Within HSE06+D3(BJ), interstitial oxygen close to the interface of a-SiO₂ on 1L MoS₂ (0.2 Å into the monolayer MoS2 from interface 1, bonded to 1 S at charge 0, bonded to 1 S at charge -2) (remark: one site in one model; a charge may be bound only by the small cell; this method missed its lab check) is found to have an isotropic Mo-95 hyperfine coupling of the atom with the most spin (charge state -1) of 8.5 MHz.